First-principles data

We ran MACE-MPA-0 (machine-learned potential) on the neutral V_Bi defect in tetragonal Bi4TeY5 (I4/m, No. 87) (vs. pure elements, 30 atoms/cell) and found that its formation energy is 3.0 eV.

We ran hybrid DFT (HSE06) on the neutral V_O defect (site 1 of 2) in rhombohedral Cr2NiO6Ti (R3, No. 146) (vs. pure elements, 40 atoms/cell) (remark: doubtful: it includes the strain energy of another functional's geometry) and found that its formation energy is 5.5 eV.

We ran DFT (r2SCAN) on the neutral Sn_Cu defect in trigonal CuPdSn2 (P-3m1, No. 164) (vs. pure elements, 36 atoms/cell) and found that its formation energy is 1.2 eV.

We ran DFT (LDA) on the neutral V_Rb defect in hexagonal RbScTe2 (P63/mmc, No. 194) (vs. pure elements, 32 atoms/cell) (remark: doubtful: it includes the strain energy of another functional's geometry) and found that its formation energy is 2.4 eV.

When a neutral Cd-on-Na antisite in Na2CdBr4 (Cmmm) (28-atom cell, from the pure elements) is calculated with BEEF-vdW (remark: doubtful: it includes the strain energy of another functional's geometry), the formation energy is 3.1 eV.

We ran r2SCAN+SOC on the neutral Sn_Sc defect (site 1 of 2) in hexagonal BiN2Sc4Sn (P-6m2, No. 187) (vs. pure elements, 32 atoms/cell) (remark: doubtful: it includes the strain energy of another functional's geometry) and found that its formation energy is 4.4 eV.

When a neutral Sb vacancy (site 3 of 4) in KGaSb4 (Pnma) (48-atom cell, from the pure elements) is calculated with DFT (r2SCAN), the formation energy is 1.7 eV.

We ran PET-OMat-S (machine-learned potential) on the neutral Mo_W defect (next to 8 W) in tetragonal Mo2TaW5 (I4/mmm, No. 139) (vs. pure elements, 32 atoms/cell) and found that its formation energy is 0.0 eV.

When a neutral Ta vacancy in HfTaFe4 (F-43m) (24-atom cell, from the pure elements) is calculated with hybrid DFT (HSE06) (remark: doubtful: it includes the strain energy of another functional's geometry), the formation energy is 3.2 eV.

When the neutral H_i defect in tetragonal CuGa4InSe8 (P-42m, No. 111) (vs. pure elements, 28 atoms/cell) is calculated with OFR2 (remark: doubtful: it includes the strain energy of another functional's geometry), the formation energy is 1.3 eV.

We ran PET-OMat-S (machine-learned potential) on the neutral V_W defect (site 3 of 3) in rhombohedral TaW7 (R-3m, No. 166) (32-atom simulation cell, W-rich chemical potentials) and found that its formation energy is 3.8 eV.

We ran DFT-PBEsol on a neutral Sb-on-Ca antisite in Ca2Pd3Sb2 (C2/m) (28-atom cell, from the pure elements) and found that its formation energy is 1.6 eV.

We ran hybrid DFT (HSE06) on the neutral V_Mg defect (next to 2 Al and 10 Mg) in trigonal AlMg14Sn (P312, No. 149) (vs. pure elements, 48 atoms/cell) (remark: doubtful: it includes the strain energy of another functional's geometry) and found that its formation energy is 0.7 eV.

We ran MACE-MPA-0 (machine-learned potential) on the neutral V_Cd defect in orthorhombic CdO3Sr2 (Imm2, No. 44) (vs. pure elements, 30 atoms/cell) and found that its formation energy is 2.6 eV.

We ran DFT (r2SCAN) on the neutral O_i defect in tetragonal CuPt2W (P4/mmm, No. 123) (vs. pure elements, 32 atoms/cell) and found that its formation energy is 1.3 eV.

When the neutral Cu_Al defect in orthorhombic Al4CuNi2Pt (Pmmm, No. 47) (vs. pure elements, 32 atoms/cell) is calculated with PET-OMat-S (machine-learned potential), the formation energy is 0.7 eV.

We ran DFT-PBEsol on the neutral Al_i defect in monoclinic Al2Au3Ga (P21/m, No. 11) (vs. pure elements, 24 atoms/cell) and found that its formation energy is 1.3 eV.

We ran hybrid DFT (HSE06) on a neutral B interstitial in Ti4BTe2 (I4/m) (28-atom cell, from the pure elements) (remark: doubtful: it includes the strain energy of another functional's geometry) and found that its formation energy is -0.3 eV.

We ran DFT (r2SCAN) on the neutral V_W defect in monoclinic Ge3SiTiW (C2, No. 5) (vs. pure elements, 36 atoms/cell) and found that its formation energy is 1.3 eV.

We ran hybrid DFT (HSE06) on the neutral Zn_i defect in trigonal Mg2S3TeZn2 (P3m1, No. 156) (vs. pure elements, 32 atoms/cell) (remark: doubtful: it includes the strain energy of another functional's geometry) and found that its formation energy is 2.5 eV.

We ran PET-MAD-S 1.6 (machine-learned potential) on a neutral N vacancy (site 3 of 3) in In2NAs (P1) (24-atom cell, from the pure elements) and found that its formation energy is 0.7 eV.

When a neutral La interstitial in LaAg6Al6 (C2/m) (26-atom cell, from the pure elements) is calculated with hybrid DFT (HSE06) (remark: doubtful: it includes the strain energy of another functional's geometry), the formation energy is 4.6 eV.

When the neutral Sn_Te defect (site 1 of 3) in monoclinic Pb5Se3SnTe3 (Cm, No. 8) (vs. pure elements, 36 atoms/cell) is calculated with DFT (LDA) (remark: doubtful: it includes the strain energy of another functional's geometry), the formation energy is 2.0 eV.

We ran DFT-PBEsol on a neutral O vacancy (5-fold site) in Mg6MnO8 (Fm-3m) (30-atom cell, from the pure elements) and found that its formation energy is 5.3 eV.

We ran PET-MAD-S 1.6 (machine-learned potential) on the neutral V_Te defect in tetragonal O2TeY2 (I4/mmm, No. 139) (vs. pure elements, 25 atoms/cell) and found that its formation energy is 3.9 eV.

When the neutral Fe_i defect in trigonal FeH6MgRb2 (P-3m1, No. 164) (vs. pure elements, 60 atoms/cell) is calculated with DFT-PBEsol, the formation energy is 3.5 eV.

When the neutral Sc_Al defect (site 2 of 2) in trigonal AlInN3Sc (P3m1, No. 156) (vs. pure elements, 36 atoms/cell) is calculated with SevenNet-0 (machine-learned potential), the formation energy is -1.1 eV.

We ran DFT-PBEsol on the neutral V_As defect in trigonal Al2AsBP2 (P3m1, No. 156) (vs. pure elements, 54 atoms/cell) and found that its formation energy is 3.8 eV.

We ran PET-OMAD-S (machine-learned potential) on the neutral Ti_Al defect in orthorhombic AlCuS4Ti (Imma, No. 74) (vs. pure elements, 28 atoms/cell) and found that its formation energy is -1.2 eV.

When the neutral Al_Se defect (site 1 of 4) in orthorhombic Al4GaSe7 (Pmn21, No. 31) (vs. pure elements, 24 atoms/cell) is calculated with MACE-MPA-0 (machine-learned potential), the formation energy is 2.0 eV.

We ran DFT (r2SCAN) on the neutral H_i defect in rhombohedral La6PdPt2Ru (R3, No. 146) (vs. pure elements, 30 atoms/cell) and found that its formation energy is -0.7 eV.

We ran DFT (r2SCAN) on a neutral P vacancy (site 3 of 3) in Ga7P3As2Sb2 (Cm) (42-atom cell, from the pure elements) (remark: doubtful) and found that its formation energy is 3.6 eV.